YbBi2O4Br (P4/mmm) was studied in r²SCAN, where its absolute value of the nuclear quadrupole coupling constant of oxygen equals 3.58 MHz, its highest zero-field quadrupole resonance frequency of the O nuclei equals 0.966 MHz, its EFG V_zz (Br) equals 5.07 ×10²¹ V/m², its η of the EFG at Br equals 0.00, its absolute value of the nuclear quadrupole coupling constant of bromine equals 37.8 MHz and its highest zero-field quadrupole resonance frequency of the Br nuclei equals 18.9 MHz.
SrLaAuTe2Se (Cmcm) was studied in r2SCAN+rVV10, where its cell volume per atom equals 30 Å³/atom.
ZrTiSnC (P63mc) was studied in r²SCAN, where its absolute value of the nuclear quadrupole coupling constant of titanium equals 9.69 MHz, its highest zero-field quadrupole resonance frequency of the Ti nuclei equals 2.08 MHz, its EFG V_zz (Sn) equals -30.4 ×10²¹ V/m², its η of the EFG at Sn equals 0.00, its EFG V_zz (C) equals 0.18 ×10²¹ V/m² and its η of the EFG at C equals 0.00.
Within r²SCAN, PdInSn3 (C2/m) is found to have a CIE 1976 lightness of 89, a CIELAB a* of 0.00, a CIE 1976 b* coordinate of 0.00 and a colour coordinate C* (CIELAB) of 0.00.
Within r²SCAN, Y2Zn6In (P-3m1) is found to have a density of states at the Fermi level of 0.60 per eV per atom.
Within r2SCAN+U, BaVO3 (P1) is found to have an effective mass of electrons of 9.70 mₑ.
Within r²SCAN, Sc5Sb4S (I4/mmm) is found to have a real dielectric function ε_1(633 nm) of 8.6 and an Im(ε) at 633 nm of 14.
BaLaMg10 (Pmmm) was studied in r²SCAN, where its ΔE_f equals -0.1 eV/atom.
Within r²SCAN, La2NiRh3As4 (P-4m2) is found to have a real dielectric function ε_1(633 nm) of 1.4 and an Im(ε) at 633 nm of 11.
YSi4B18C (C2/m) was studied in r²SCAN, where its ΔE_f equals -0.2 eV/atom.
SrGdCuSe2S (Cmcm) was studied in r²SCAN, where its magnetic moment per atom equals 0.0 Bohr magnetons per atom.
Within r2SCAN+rVV10, BaSrMgTe3 (Pnma) is found to have a modulus of rigidity of 18.0 GPa, a Young modulus of 45.8 GPa, a negative ratio of transverse to axial strain of 0.27, a crystal density of 4.95 g cm⁻³, a bulk modulus (K) of 32.7 GPa and an A_U of 0.74.
Within r²SCAN, CrB-type YGe is found to have an EFG V_zz (Y) of 1.62 ×10²¹ V/m², a η of the EFG at Y of 0.93, an EFG V_zz (Ge) of -9.94 ×10²¹ V/m², a η of the EFG at Ge of 0.10, an absolute value of the nuclear quadrupole coupling constant of germanium of 47.1 MHz and a highest zero-field quadrupole resonance frequency of the Ge nuclei of 7.84 MHz.
Dy2FeGa8 (P4/mmm) was studied in r²SCAN, where its elastic modulus c11 equals 158 GPa, its elastic modulus c12 equals 30.5 GPa, its elastic modulus c13 equals 47.1 GPa, its elastic modulus c33 equals 157 GPa, its elastic modulus c44 equals 50.5 GPa and its elastic modulus c66 equals 44.9 GPa.
Gd2W2O9 (Cmcm) was studied in r²SCAN, where its density of states effective mass for electrons equals 5.2 mₑ, its conduction-band effective DOS at room temperature equals 3e+20 cm^-3, its splitting between the lowest CB and the next like-spin CB equals 0.10 eV, its effective mass of holes equals 33 mₑ, its density-of-states mass m_d* for holes equals 18 mₑ and its effective DOS N_v (T = 300 K) equals 1.9e+21 cm^-3.
Within r²SCAN, PaRu3Ga2 (P-3m1) is found to have a mean Bader charge on protactinium atoms of 1.38 e, a mean Bader charge on ruthenium atoms of -0.66 e and a mean Bader charge on gallium atoms of 0.30 e.